First-principles data

- FrInO₂ (space group I-42d), uniaxial [100] strain of -1%: PBEsol (remark: without LO-TO splitting) ω_max(Γ) 660 cm^-1
- BaCaCdO₃ (space group Cmcm): TASK directional harmonic mean hole mass ⟨1/mh*⟩⁻¹ 2.208 m_0